Simulation summary

the gas-phase reaction InH2(SH) → InH2 + SH | CCSD(T)//PBE0-D3(BJ) (remark: not checked against measurements) | enthalpy of bond dissociation at 298 K: 329.0 kJ mol⁻¹
gas-phase reaction WCp(CO)2(NO) → WCp(CO)(NO) + CO | ωB97M-V//PBE0-D3(BJ) (remark: this method missed its lab check; a ground state's spin is unsure) | enthalpy of bond dissociation at 298 K: 242.4 kJ mol⁻¹ | reaction Gibbs energy, Δ_rG, at T = 298 K and p = 1 bar: 195 kJ mol⁻¹ | reaction Gibbs energy, Δ_rG, at T = 500 K and p = 1 bar: 162 kJ mol⁻¹ | reaction Gibbs energy, Δ_rG, at T = 700 K and p = 1 bar: 129 kJ mol⁻¹
gas-phase reaction HfCl4(CO) → HfCl4 + CO | CCSD(T)//PBE0-D3(BJ) (remark: not checked against measurements) | enthalpy of bond dissociation at 298 K: 19.5 kJ mol⁻¹
gas-phase reaction B(NMe2)(OH)2 → B(OH)2 + NMe2 | PBE0-D3(BJ) (remark: not checked against measurements) | enthalpy of bond dissociation at 298 K: 469.0 kJ mol⁻¹ | entropy of reaction, ΔS_rxn (T = 298 K, P = 1 bar): 182 J/(mol K)
gas-phase reaction Hf(NCO)4 → Hf(NCO)3 + NCO | PBE0-D3(BJ) (remark: not checked against measurements) | enthalpy of bond dissociation at 298 K: 522.3 kJ mol⁻¹ | entropy of reaction, ΔS_rxn (T = 298 K, P = 1 bar): 183 J/(mol K)
gas-phase reaction Cu(acac) → Cu + acac, acac: acetylacetonato | ωB97M-V//PBE0-D3(BJ) (remark: not checked against measurements) | enthalpy of bond dissociation at 298 K: 333.5 kJ mol⁻¹ | reaction Gibbs energy, Δ_rG, at T = 298 K and p = 1 bar: 289 kJ mol⁻¹ | reaction Gibbs energy, Δ_rG, at T = 500 K and p = 1 bar: 258 kJ mol⁻¹ | reaction Gibbs energy, Δ_rG, at T = 700 K and p = 1 bar: 227 kJ mol⁻¹
gas-phase reaction Cu(dmap) → Cu + dmap, dmap: 1-dimethylamino-2-propoxo | ωB97M(2)//PBE0-D3(BJ) (remark: not checked against measurements) | enthalpy of bond dissociation at 298 K: 325.7 kJ mol⁻¹
gas-phase reaction TaF4(OiPr) → TaF3(OiPr) + F | ωB97M-V//PBE0-D3(BJ) | enthalpy of bond dissociation at 298 K: 581.2 kJ mol⁻¹ | reaction Gibbs energy, Δ_rG, at T = 298 K and p = 1 bar: 540 kJ mol⁻¹ | reaction Gibbs energy, Δ_rG, at T = 500 K and p = 1 bar: 511 kJ mol⁻¹ | reaction Gibbs energy, Δ_rG, at T = 700 K and p = 1 bar: 482 kJ mol⁻¹
the gas-phase reaction Os(PF3)5 → Os(PF3)4 + PF3 | ωB97M(2)//PBE0-D3(BJ) (remark: this method missed its lab check) | enthalpy of bond dissociation at 298 K: 222.7 kJ mol⁻¹
gas-phase reaction SeBr → Se + Br | ωB97M(2)//PBE0-D3(BJ) | enthalpy of bond dissociation at 298 K: 222.8 kJ mol⁻¹
gas-phase reaction Cu(dmamp)2 → Cu(dmamp) + dmamp, dmamp: 1-dimethylamino-2-methyl-2-propoxo | r2SCAN-D4//PBE0-D3(BJ) (remark: not checked against measurements) | enthalpy of bond dissociation at 298 K: 362.8 kJ mol⁻¹
gas-phase reaction Mn(MeCp)2 → Mn(MeCp) + MeCp | CCSD(T)//PBE0-D3(BJ) (remark: not checked against measurements; a ground state's spin is unsure) | enthalpy of bond dissociation at 298 K: 301.0 kJ mol⁻¹
gas-phase reaction ZnMe(NiPr2) → ZnMe + NiPr2 | PBE0-D3(BJ) (remark: not checked against measurements) | enthalpy of bond dissociation at 298 K: 285.6 kJ mol⁻¹ | entropy of reaction, ΔS_rxn (T = 298 K, P = 1 bar): 166 J/(mol K)
gas-phase reaction Pd(guan)2 → Pd(guan) + guan, guan: N,N'-diisopropyl-2-dimethylamidoguanidinato | r2SCAN-D4//PBE0-D3(BJ) (remark: not checked against measurements) | enthalpy of bond dissociation at 298 K: 339.7 kJ mol⁻¹
gas-phase reaction AlMeCl2(NHMe2) → AlMeCl2 + HNMe2 | PBE0-D3(BJ) (remark: this method missed its lab check) | enthalpy of bond dissociation at 298 K: 155.1 kJ mol⁻¹ | entropy of reaction, ΔS_rxn (T = 298 K, P = 1 bar): 169 J/(mol K)
the gas-phase reaction Mg(acac)2(NHMe2) → Mg(acac)2 + HNMe2, acac: acetylacetonato | r2SCAN-D4//PBE0-D3(BJ) (remark: not checked against measurements) | enthalpy of bond dissociation at 298 K: 66.6 kJ mol⁻¹
gas-phase reaction CdBr → Cd + Br | r2SCAN-D4//PBE0-D3(BJ) | enthalpy of bond dissociation at 298 K: 169.1 kJ mol⁻¹
gas-phase reaction WF3(OH)3 → WF3(OH)2 + OH | CCSD(T)//PBE0-D3(BJ) (remark: not checked against measurements) | enthalpy of bond dissociation at 298 K: 363.1 kJ mol⁻¹
gas-phase reaction ZnH(vinyl) → ZnH + vinyl | ωB97M(2)//PBE0-D3(BJ) (remark: not checked against measurements) | enthalpy of bond dissociation at 298 K: 345.6 kJ mol⁻¹
gas-phase reaction SiMe3(OMe) → SiMe3 + OMe | CCSD(T)//PBE0-D3(BJ) (remark: not checked against measurements) | enthalpy of bond dissociation at 298 K: 494.7 kJ mol⁻¹
gas-phase reaction Al(EtCp)3 → Al(EtCp)2 + EtCp | ωB97M-V//PBE0-D3(BJ) (remark: not checked against measurements) | enthalpy of bond dissociation at 298 K: 274.4 kJ mol⁻¹ | reaction Gibbs energy, Δ_rG, at T = 298 K and p = 1 bar: 212 kJ mol⁻¹ | reaction Gibbs energy, Δ_rG, at T = 500 K and p = 1 bar: 166 kJ mol⁻¹ | reaction Gibbs energy, Δ_rG, at T = 700 K and p = 1 bar: 121 kJ mol⁻¹
the gas-phase reaction Ag(hfac)(PMe3) → Ag(hfac) + PMe3, hfac: hexafluoroacetylacetonato | CCSD(T)//PBE0-D3(BJ) (remark: not checked against measurements) | enthalpy of bond dissociation at 298 K: 170.2 kJ mol⁻¹
gas-phase reaction Mg(EtCp)2 → Mg(EtCp) + EtCp | ωB97M(2)//PBE0-D3(BJ) (remark: not checked against measurements) | enthalpy of bond dissociation at 298 K: 326.7 kJ mol⁻¹
gas-phase reaction AlMeCl2(NCMe) → AlMeCl2 + MeCN, NCMe: acetonitrile | ωB97M(2)//PBE0-D3(BJ) (remark: this method missed its lab check) | enthalpy of bond dissociation at 298 K: 96.6 kJ mol⁻¹